We ran r2SCAN on the (110) MgPt surface in P2_13 and found that its WF is 3.50 eV.
We ran r2SCAN on the (301) Ru4Ir5 surface in I4/mmm and found that its WF is 5.28 eV.
When the (105) CaCo2Ge2 surface in I4/mmm is calculated with r2SCAN, the WF is 3.63 eV.
We ran r2SCAN on the (201) surface of Ta3Al2Si4 in C2 and found that its WF is 4.37 eV.